DFT results

DFT (PBEsol) gives a lone cobalt adatom on a pseudomorphic Cu monolayer film on Rh(111) (remark: the added element's arrangement is assumed) an energy change on exchange with a surface atom of -0.786 eV.
DFT (PBEsol) gives a single Co adatom on the Al(111) surface alloy with 25 at.% Mo in the outermost layer (remark: the adatom is metastable, as it's lower once it enters or rearranges the surface; the adatom is partly embedded, or the surface buckles under it; functionals disagree on its spin; the added element's arrangement is assumed) an energy change on exchange with a surface atom of -0.848 eV.